{"formula": "FeI3Br4", "sg": "Imm2", "xc": "r2SCAN+U+rVV10", "hole effective mass along the a axis [m_e]": 2.0, "hole effective mass along the b axis [m_e]": 3.0, "mh* (∥ c) [m_e]": 4.3}
{"formula": "LaPt2Sn", "sg": "P6_3/mmc, hexagonal", "xc": "r²SCAN", "Re(ε) at 633 nm": -2.2, "imaginary dielectric function ε2(633 nm)": 9.0}
{"formula": "BaMoF5", "sg": "C2/c, monoclinic", "xc": "r2SCAN+U", "Curie–Weiss temperature [K]": -19}
{"formula": "Am2Ti2O5S2", "sg": "I4/mmm", "xc": "r²SCAN", "interband ε2 at 0.5 eV": 11, "interband ε2 at 0.75 eV": 9.0, "interband ε2 at 1 eV": 2.0, "interband ε2 at 1.25 eV": 1.4, "interband ε2 at 1.5 eV": 2.6, "interband ε2 at 2 eV": 1.3}
{"formula": "KTlPb2Cl6", "sg": "R3, rhombohedral", "xc": "r2SCAN+rVV10", "electron effective mass [m_e]": 1.90}
{"formula": "Cs2LiAs", "sg": "Cmcm", "xc": "r2SCAN+rVV10 shifted to the HSE06 gap", "computed absorption threshold measured from the band-gap energy [eV]": 0.42, "photon energy hν at the 10 per micron onset of direct absorption [eV]": 2.31, "589 nm absorption coefficient due to k-conserving transitions [per μm]": 3.6, "ideal solar cell efficiency η (thickness L = 0.5 μm, direct absorption) [%]": 17.6}
{"formula": "BaSrRu2Ge2", "sg": "P4mm, tetragonal", "xc": "r²SCAN", "remark": "metallic, and in good metals electrons carry most of the heat", "Pugh's ratio B/G": 1.26, "longitudinal speed of sound [km/s]": 3.18, "transverse sound velocity [km/s]": 1.98, "average elastic wave velocity vm [km/s]": 2.18, "θD [K]": 222, "minimum lattice thermal conductivity [W/m·K]": 0.46}
{"formula": "RbLiYCl5", "sg": "C2/c", "xc": "r2SCAN+rVV10", "nearest-neighbour bond length d(Li–Cl) [Å]": 2.35, "nearest-neighbour bond length d(Y–Cl) [Å]": 2.63, "nearest-neighbour bond length d(Rb–Cl) [Å]": 3.21}